- wurtzite ZnTe (P63mc), (11-20) surface, 12.8 Å film: PBEsol mean distance to the nearest neighbour 2.595 Å, distance between the film's outermost nuclei 11.09 Å, shortest distance between two atoms 2.561 Å
- fcc Ru, (111) facet, 6.5-Å-thick slab: EAM (force field) surface energy 2.67 J/m²
- Sb₄SSe₅, neutral S antisite on the Se site (site 1 of 3) in a sheet, supercell of 20 atoms: PBE ionization potential 5.51 eV
- InGaSe₂ (R3m, #160), two-dimensional structure, 1L: PBE+D3(BJ) (remark: doubtful) ionization potential 5.86 eV